Simulation summary

Formula & Method & log10 of the forward rate constant in s⁻¹ at 200 °C & log10 of the forward rate constant in s⁻¹ at 300 °C & log10 of the forward rate constant in s⁻¹ at 400 °C & log₁₀(k_−1/s⁻¹), reverse step, per site with θ = 1 for each reacting adsorbate, T = 300 °C \\
\hline
formation of Al(CH3CH(CH2)CH3)* and Cl* from Al(CH3CH(CH2)CH3)Cl* on the Al-terminated (100) facet of RuAl & harmonic transition-state theory on RPBE//rev-vdW-DF2 & 8.1 & 9.0 & 9.6 & 11.5 \\